Calculated properties

Calculations on WTiSi2 (100) (Imm2, no. 44) (6.2 Å film) with MACE-MPA-0 (machine-learned potential) yield a surface energy of 2.1 J/m².
Calculations on hcp elemental lead (10-10) (14.9 Å film) with MACE-MPA-0 (machine-learned potential) yield a surface energy of 0.3 J/m². Experiment gives Pb (Fm-3m) a mean surface energy of 0.56 J/m² (generally measured just below melting point).
With DFT-PBEsol, we obtain for the (001) surface of TiO2 (Pnma) (4.5 Å film) a surface energy of 0.8 J/m². Experimentally, TiO2 (rutile, P42/mnm) has a mean surface energy of 2.2 J/m² (anhydrous surface).
Calculations on AuCuSn2 (11-20) (P-3m1, no. 164) (6.5 Å film) with DFT-PBEsol (remark: doubtful: it includes the strain energy of another functional's geometry) yield a surface energy of 0.9 J/m².
Calculations on hexagonal molybdenum monophosphide (11-20) (11.2 Å film) with DFT-PBEsol yield a surface energy of 2.7 J/m².
With DFT-PBEsol, we obtain for the (11-20) surface of TaSiC2 (R3m) (9.6 Å film) a surface energy of 2.1 J/m².
With DFT-PBE, we obtain for CoCu2 (001) (I4/mmm, no. 139) (16.9 Å film) a surface energy of 1.5 J/m².
With DFT-PBE, we obtain for HfNi2Si2 (100) (I4/mmm, no. 139) (7.4 Å film) (remark: doubtful: it includes the strain energy of another functional's geometry) a surface energy of 2.3 J/m².
Calculations on the (110) surface of WGeSi (I4mm) (9.3 Å film) with MACE-MPA-0 (machine-learned potential) yield a surface energy of 1.5 J/m².
With MACE-MPA-0 (machine-learned potential), we obtain for CsKO (110) (F-43m, no. 216) (11.7 Å film) a surface energy of 0.1 J/m².
With PET-MAD-S 1.6 (machine-learned potential), we obtain for LiAl3 (100) (I4/mmm, no. 139) (6.1 Å film) a surface energy of 1.0 J/m².
Calculations on In2GaPSb2 (010) (Imm2, no. 44) (20.0 Å film) with MACE-MPA-0 (machine-learned potential) yield a surface energy of 0.4 J/m².
With MACE-MPA-0 (machine-learned potential), we obtain for LaPt2GeSi (100) (P4/nmm, no. 129) (4.4 Å film) a surface energy of 1.0 J/m².
Calculations on fcc copper (111) (8.4 Å film) with DFT (r2SCAN) (remark: doubtful: it includes the strain energy of another functional's geometry) yield a surface energy of 1.5 J/m². When Cu (Fm-3m) is measured, the mean surface energy is 1.65 J/m².
Calculations on anti-CdI2-type disilver monofluoride (11-20) (4.4 Å film) with DFT (LDA) (remark: doubtful: it includes the strain energy of another functional's geometry) yield a surface energy of 1.0 J/m².
Calculations on the (101) surface of SrCu2As2 (I4/mmm) (3.9 Å film) with RPBE (remark: doubtful: it includes the strain energy of another functional's geometry) yield a surface energy of 0.6 J/m².
Calculations on aluminum(III) oxide (11-20) (R-3, no. 148) (7.2 Å film) with DFT-PBEsol yield a surface energy of 1.9 J/m². When Al2O3 (phase not stated) is measured, the mean surface energy is 0.905 J/m² (face).
Calculations on the (110) surface of rock-salt CdS (Fm-3m) (17.2 Å film) with DFT (r2SCAN) (remark: doubtful: it includes the strain energy of another functional's geometry) yield a surface energy of 0.8 J/m².
With SevenNet-l3i5 (machine-learned potential), we obtain for cadmium hafnate (001) (C2/m, no. 12) (21.2 Å film) a surface energy of 0.9 J/m².
With PET-MAD-S 1.6+D3(BJ) (machine-learned potential), we obtain for ordered Ga1.5Al0.5AsBi (010) (Cm, no. 8) (10.8 Å film) a surface energy of 0.6 J/m².
With r2SCAN+D4, we obtain for Th2CeO6 (001) (Immm, no. 71) (17.5 Å film) a surface energy of 1.5 J/m².
With DFT-PBEsol, we obtain for nickel monosilicide (010) (Pmmn, no. 59) (9.8 Å film) a surface energy of 1.9 J/m².
With PET-OMat-S (machine-learned potential), we obtain for Ca3SnH2 (110) (Cmcm, no. 63) (6.9 Å film) a surface energy of 0.6 J/m².
Calculations on LiAsSe2 (110) (C2/m, no. 12) (16.2 Å film) with DFT (r2SCAN) (remark: doubtful: it includes the strain energy of another functional's geometry) yield a surface energy of 0.1 J/m².
With DFT (r2SCAN), we obtain for epsilon-tantalum(III) nitride (10-10) (P-62m, no. 189) (6.0 Å film) (remark: doubtful: it includes the strain energy of another functional's geometry) a surface energy of 3.5 J/m².
Calculations on the (11-20) surface of CrPtTe2 (P-3m1) (4.2 Å film) with PET-OMat-S (machine-learned potential) yield a surface energy of 0.2 J/m².
Calculations on the (001) surface of Ni3Al4 (C2/m) (4.6 Å film) with DFT-PBE yield a surface energy of 1.3 J/m².
Calculations on the (311) surface of Sr (Im-3m) (8.0 Å film) with DFT-PBEsol yield a surface energy of 0.5 J/m².
Calculations on the (100) surface of Sc3In2AlN6 (C2/m) (6.8 Å film) with DFT-PBE yield a surface energy of 0.7 J/m².
Calculations on Na2ZnGeO4 (010) (C2/m, no. 12) (6.1 Å film) with DFT-PBE yield a surface energy of 0.5 J/m².
Calculations on ordered Ga0.2Al0.8Sb (100) (Imm2, no. 44) (8.7 Å film) with PET-OMat-S (machine-learned potential) yield a surface energy of 0.5 J/m².
With PET-MAD-S 1.6 (machine-learned potential), we obtain for the (010) surface of CaF2 (Pnma) (8.9 Å film) a surface energy of 0.8 J/m². As measured, CaF2 (Fm-3m) has a surface energy of 0.45 J/m² (298 K).